First-principles data

reaction MoHCp(CO)* → MoCp(CO)* + H* on Mo(110)
functional: optB88-vdW//rev-vdW-DF2
remark: the same calculation in rev-vdW-DF2 missed its lab check
E_TS − E_IS, with the adsorbed reactant as initial state: 0.40 eV

the reaction MoOBr4* → MoOBr3* + Br* on Mo/Si-terminated tetragonal MoSi2(110)
functional: harmonic transition-state theory on rev-vdW-DF2
remark: this method missed its lab check on barriers; the barrier may be too low, as DFT didn't follow the whole path
log10 k_fwd (s⁻¹) at 200 °C: 8.6
log10 k_fwd (s⁻¹) at 300 °C: 9.3
log10 k_fwd (s⁻¹) at 400 °C: 9.8
log10(k_rev/s⁻¹) at 300 °C, per site at unit coverages: 3.1
log10 of the reaction probability per incident gas molecule at 300 °C: 0.0

CHNH–ScSi(010) adsorption system (scandium/silicon surface termination, Miller indices in the c < a < b setting)
functional: r²SCAN+rVV10//rev-vdW-DF2
remark: the same calculation in rev-vdW-DF2 missed its lab check
formation energy E_f with respect to gaseous CH₄, NH₃ and H₂: 1.22 eV

low-density a-InGaZnO₄ model with ρ = 4.75 g·cm⁻³, O atom (bonded to 2 In and 1 Zn; 3.36 Å from the defect) at an O vacancy holding one H (charge +1; as H on metal; the missing O was bonded to 2 In and 1 Ga; nearest metals Ga at 1.7 Å, In at 2.1 Å, Zn at 3.3 Å, In at 3.4 Å and In at 3.6 Å)
functional: r2SCAN meta-GGA
remark: such values missed their lab check; a learned potential made the glass; includes a lasting rearrangement of the glass
NQCC C_Q for ¹⁷O: -4.71 MHz
asymmetry η_Q of the quadrupole coupling tensor: 0.84

perovskite-type BaTiO₃ in which calcium replaces 6 of the barium atoms in 8 formula units, one quasi-random cell, stress-free, space group P42mc, pseudocubic axes a ≤ b ≤ c
functional: DFT-LDA
remark: not checked against measurements; the perovskite cell's tilts and polarity may come from its cation order
avg. ∠M–X–M (X = anion linking MX₆ octahedra): 158.2 °

α-alumina, interstitial Rh, net spin 1 μB at charge +2 and 2 μB at charge +1
functional: HISS
remark: such values missed their lab check
FWHM at 0 K of the luminescence from electron capture by a centre of charge +2: 0.91 eV

nitrogen substituting for oxygen in amorphous indium zinc oxide with In:Zn = 1:3, at an O site originally bonded to Zn at 1.92 Å, Zn at 2.15 Å, In at 2.17 Å, In at 2.43 Å, Fermi level at the conduction band minimum, against ½N2 and ½O2
functional: r2SCAN meta-GGA
remark: a learned potential made the glass; not checked against measurements, and a related check on crystals missed; one site in one model
formation energy in charge state +1: 5.23 eV

Ruddlesden-Popper phase Sr₅Ti₄O₁₃, (001) film clamped to the lattice of SrMoO3, space group Cmc21, the ideal Ruddlesden-Popper cell's axes a ≤ b
functional: r²SCAN+rVV10
remark: not checked against measurements
a-axis length: 3.961 angstrom
lattice constant b: 3.961 angstrom
c-axis lattice constant: 35.467 angstrom
V/Z: 278.23 Å^3
avg. ∠M–X–M (X = anion linking MX₆ octahedra): 173.6 °

XeF₂ precursor or reactant on an unpassivated monoclinic HfO₂(-111) surface, coverage 0.76 per nm², intact
functional: r²SCAN+rVV10
remark: not checked against measurements; at best metastable, as a reacted form is lower in r2SCAN+rVV10
E_slab+ads − E_slab − E_ads,free: -0.98 eV

otherwise H-covered 4H-SiC(000-1), reaction CH3* → CH3(g) (desorption of a radical) at a surface C atom, a neighbouring C bears H, 0.98 nm² cell
functional: RPBE//r²SCAN+rVV10
remark: not checked against measurements
reaction energy for desorption: 3.22 eV

an extra N atom in amorphous TiSi, in one cell, at the most stable site, with nearby atoms Si 1.85, Ti 2.08, Ti 2.09, Ti 2.10, Ti 2.14, Ti 2.16 Å away, without zero-point energy
functional: RPBE on rescaled r²SCAN geometries
remark: not checked against measurements; a learned potential made the glass
absorption energy per atom at the most stable site relative to N₂ gas: -1.76 eV

gaseous MnH2, name: manganese dihydride
functional: r²SCAN-D4//ωB97X-D3(BJ)
remark: not checked against measurements
IP_vert: 9.49 eV
ionization energy (adiabatic, cation rearranged): 8.40 eV
vertical EA: 0.51 eV
electron affinity (adiabatic): 0.52 eV
anion vertical detachment energy: 0.51 eV

reaction Zn(C2H5)(acac)* → Zn(acac)* + C2H5* on Rh(111), acac: acetylacetonate
functional: rev-vdW-DF2
remark: this method missed its lab check
E_TS − E_IS, with the adsorbed reactant as initial state: 0.01 eV
transition-state energy referenced to the vapour-phase reactant: -2.35 eV

In-Ga-Zn oxide (amorphous, 3:1:1 metal atomic ratio), O atom (bonded to 2 In and 1 Ga; 2.71 Å from the defect) at interstitial H (charge -1; as H on metal; nearest metals In at 1.7 Å, In at 2.1 Å, In at 3.1 Å, In at 3.5 Å and Ga at 4.0 Å)
functional: LAK on r²SCAN geometries
remark: such values missed their lab check; a learned potential made the glass; usually not the lowest form at this charge; includes a lasting rearrangement of the glass
NQCC C_Q for ¹⁷O: 5.61 MHz

Ni2Al3 (P-3m1), antisite disorder, long-range order parameter 0.00, where 1 is ordered and 0 random, atoms at rest, averaged over directions
functional: r²SCAN + Kubo-Greenwood on PBEsol geometries
remark: not checked against measurements; the lattice partly rebuilt itself on relaxing; a cell changed shape, which a film might not allow
ρ_res: 111 μΩ cm

Al₃Ti-on-Al₃Ti(110) thermal ALD (Al-terminated starting surface, TiI₄ pulse, then AlCl₃ pulse, then H₂ pulse), doses: 10 Pa for 2 s then 100 Pa for 10 s then 100 Pa for 10 s, with 5 s purges
functional: a mean-field microkinetic model on rev-vdW-DF2 (worse than guessing on published processes)
remark: this model missed its lab check; saturation is unsure, as dense layers rebuild the surface; no growth of Al3Ti, with solid TiCl2 favoured; that may be false, as this functional puts deposition too far uphill; not yet steady
net Al loading per cycle at T = 100 °C: -0.010 atoms/nm²
net Ti loading per cycle at T = 100 °C: 0.0079 atoms/nm²